DFT results

Q: What does transition-state theory on rev-vdW-DF2//r2SCAN+rVV10 give for the reaction O-H* + HfCl4 → O-HfCl3* + HCl at a full inhibitor layer of butanoic acid (bound by nPrCOOH + OH* → C4H7O2* + H2O; 3.4 per nm²), less one molecule per cell, on amorphous SiO2 with 4.1×10¹⁴ OH/cm² (1.45 nm² periodic slab, gas held at 10 Pa) (remark: not checked against measurements; an unconfirmed saddle; one patch of a glass that a learned potential made; the slab has a lower form; with estimated vibrations)?
A: The activation energy of the reaction from the adsorbed state, from the local Arrhenius slope at 250 °C is 0.58 eV, the decadic logarithm of the rate coefficient in s⁻¹ for reaction out of the adsorbed state at 250 °C is 7.5 and the base-10 logarithm of the reactive sticking coefficient, 250 °C is 0.0.

Task: estimate the transition-state theory on ωB97M-V//r2SCAN+rVV10 result for the reaction N-H* + Ru(EtCp)2 → N-Ru(EtCp)* + EtCpH (Ru(EtCp)2 = bis(ethylcyclopentadienyl)ruthenium) at a full inhibitor layer of 1,2,4-triazole (bound by triazole + NH2* → C2H2N3* + NH3; 3.4 per nm²), less one molecule per cell, on amorphous Si3N4 with 4.3 NH2 and 4.3 NH per nm² (1.16 nm² cell, gas at 10 Pa) (remark: not checked against measurements; its edge-sharing tetrahedra may be unusually reactive; one patch of a glass that a learned potential made; the slab has a lower form; with estimated vibrations).
Answer: activation energy of the reaction from the adsorbed state, from the local Arrhenius slope at 250 °C 3.45 eV, decadic logarithm of the rate coefficient in s⁻¹ for reaction out of the adsorbed state at 250 °C -20.3, log10 of the rate constant of the reverse reaction in s⁻¹ at 250 °C 4.2, E_a for desorption of the gaseous product (Arrhenius, 250 °C) 0.62 eV, lg(k_des/s⁻¹) for gaseous product desorption, T = 250 °C 12.4 and base-10 logarithm of the reactive sticking coefficient, 250 °C -26.9